Task: estimate the PET-MAD-S 1.6 (machine-learned potential) result for CdMgSe2 (P3m1, trigonal).
Answer: mean lattice thermal conductivity at 300 K 8.640 W/(m K), lattice thermal conductivity across the c axis at 300 K 9.113 W/(m K), lattice thermal conductivity along the c axis at 300 K 7.693 W/(m K) and mean lattice thermal conductivity at 300 K with a single isotope of each element 9.017 W/(m K)

Task: estimate the GFN1-xTB (tight binding) result for AlIn2P2As (I-4m2, tetragonal).
Answer: shear modulus (Hill average) 22.76 GPa, Young's modulus (Hill average) 61.19 GPa, elastic constant C11 104.0 GPa, elastic constant C12 40.74 GPa, elastic constant C13 55.04 GPa and elastic constant C33 81.28 GPa

Task: estimate the PW91 result for alpha-Ti (P6_3/mmc, hexagonal).
Answer: resistivity times mean free path, ρλ (in the basal plane) 12.66 10⁻¹⁶ Ω m² and resistivity times mean free path, ρλ (along c) 10.06 10⁻¹⁶ Ω m²

Q: What does PET-OMAD-S (machine-learned potential) give for defect chalcopyrite Al2HgTe4?
A: The bulk modulus is 29 GPa.

Task: estimate the PBEsol result for Li3As (P6_3/mmc, hexagonal).
Answer: elastic constant C13 2.81 GPa, elastic constant C33 94.33 GPa, elastic constant C44 22.12 GPa, Poisson's ratio (Hill average) 0.164, longitudinal speed of sound in a polycrystal 5.557 km/s and transverse speed of sound in a polycrystal 3.522 km/s

Q: What does PBEsol give for Pt2CuAl (P4/mmm)?
A: The formation energy is -0.72 eV per atom.

Q: What does PET-OMAD-S (machine-learned potential) give for zincblende CdSe (F-43m, cubic)?
A: The elastic Debye temperature is 178.2 K.
When CdSe (P63mc) is measured, the Debye temperature is 180 K.

Task: estimate the PET-OMAD-S (machine-learned potential) result for half-Heusler TiPtSn (F-43m).
Answer: longitudinal speed of sound in a polycrystal 4.579 km/s, transverse speed of sound in a polycrystal 2.309 km/s and elastic Debye temperature 286.8 K

Task: estimate the GLLB-SC result for GaBP2 (P-4m2, tetragonal).
Answer: hole mass (harmonic mean over directions) 0.259 m_e

Q: What does PBEsol give for O3-RhNaO2 (remark: doubtful)?
A: The hole mass (harmonic mean over directions) is 4.713 m_e.

Q: What does LDA give for rock-salt LaSb (Fm-3m) (-1% biaxial strain in the (001) plane)?
A: The computed band gap is 0.00 eV.
In experiments on unstrained LaSb (NaCl type, Fm-3m), the band gap is 0 eV (a metal, no gap).

Task: estimate the PBEsol on HSE06 bands+SOC result for B4 ZnO (at a pressure of 12 GPa).
Answer: electron mobility at 300 K (mean over directions) 227.8 cm²/(V s), electron mobility at 300 K (in the basal plane) 250.7 cm²/(V s) and electron mobility at 300 K (along c) 181.8 cm²/(V s)
Measurements on ZnO (adamantine, P63mc) at ambient pressure find an electron mobility of 200 cm²/(V s) (300 K, Hall mobility). Measurements on ZnO (hexagonal, P63mc) find an electron mobility of 96 cm²/(V s) (single crystal, 6.6e+17 carriers per cm³, along c, Hall mobility, hydrothermal, n-type). Measurements on ZnO (wurtzite, P63mc) at ambient pressure find an electron mobility of 150 cm²/(V s) (single crystal, in the basal plane, 300 K, Hall mobility).

Task: estimate the r2SCAN+SOC result for Cu2Ir (I4/mmm, tetragonal).
Answer: density of states within about 0.2 eV of the Fermi level 0.657 states/eV per atom and mean Fermi velocity 4.106 10⁵ m/s

Q: What does PBEsol give for GaAlN2 (P4/nmm)?
A: The lowest optical phonon at the zone centre (negative if imaginary) is 157.2 cm⁻¹, the mean lattice thermal conductivity at 300 K is 17.46 W/(m K), the lattice thermal conductivity across the c axis at 300 K is 19.28 W/(m K), the lattice thermal conductivity along the c axis at 300 K is 13.82 W/(m K) and the mean lattice thermal conductivity at 300 K with a single isotope of each element is 17.54 W/(m K).

Q: What does PBEsol give for Ta2VN3 (P-6)?
A: The volume is 10.5 Å³ per atom.

Task: estimate the PBEsol result for K4BeSb2 (R-3m).
Answer: lowest optical phonon at the zone centre (negative if imaginary) 27.63 cm⁻¹